Computed values

Task: estimate the r²SCAN result for ZrPtZn (P$\bar{6}$2m).
Answer: formation energy -0.90 eV atom⁻¹

Task: estimate the r2SCAN+U result for FeRhTeO6 (P42nm).
Answer: hole effective mass m$_h$* in the (001) plane 7.9 m_e and c-axis hole mass m$_h$,c 15 m_e

Task: estimate the r2SCAN+rVV10 shifted to the HSE06 gap result for Sr2PAt (R-3m).
Answer: RI (long-wavelength limit) 2.36, electronic contribution to the dielectric constant 5.55, refractive index at a wavelength of 589 nm 2.61, static electronic birefringence 0.014, birefringence at a wavelength of 589 nm 0.027 and direct absorption onset at α = 1 μm⁻¹ 2.45 eV

Task: estimate the r²SCAN result for BaZnPF (P4/nmm).
Answer: hole effective mass m$_h$* in the (001) plane 0.41 m_e

Q: What does r²SCAN give for Ta$_2$CrRh (P4/mmm)?
A: The σ$_{abs}$/V for a small spherical nanoparticle in water at λ = 400–700 nm is 11 μm²/μm³ and the σ$_{abs}$/V for a small spherical nanoparticle in water at λ = 700–1350 nm is 3.8 μm²/μm³.

Q: What does HSE give for Li3Sc3RhO8 (R-3m)?
A: The calculated bandgap is 1.75 eV.

Q: What does r2SCAN+rVV10 give for Ta$_4$MoSe$_{10}$ (Cm)?
A: The Ta 5d contribution to N(E$_F$) in states per eV per Ta atom is 0.49, the Mo 4d contribution to N(E$_F$) in states per eV per Mo atom is 0.23 and the Se 4p contribution to N(E$_F$) in states per eV per Se atom is 0.067.

Q: What does r²SCAN give for Cr$_5$Al$_8$ (R3m)?
A: The interband contribution to ε$_2$ at 3 eV is 19 and the interband contribution to ε$_2$ at 5 eV is 11.

Task: estimate the r²SCAN result for ScCo4Si2 (P42/mnm).
Answer: free-carrier plasma energy without interband screening 2.99 eV, lowest bare plasma energy over all polarisations 2.70 eV, position of the lowest plasmon resonance 18.37 eV, negative of the ratio of the real to the imaginary part of the permittivity at 633 nm 0.14, opaque-surface solar absorptance α$_{sol}$ 39 % and T$_{vis}$ of a 10 nm film 19 %

Task: estimate the r²SCAN result for La$_3$Au$_2$Sn$_2$ (C2/m).
Answer: real part of the dielectric function at 633 nm 0.64 and imaginary part of the dielectric constant at a wavelength of 633 nm 15

Q: What does r2SCAN+rVV10 give for Mn$_2$PdTe$_6$ (P$\bar{3}$1m)?
A: The worst-axis ρ$_{0λ}$ is 22.7 ×10⁻¹⁶ Ω m² and the transport spin polarization P$_t$ is 62 %.

Task: estimate the r2SCAN+rVV10 result for HgNpSnI$_6$ (P312).
Answer: volume 45.0 Å³/atom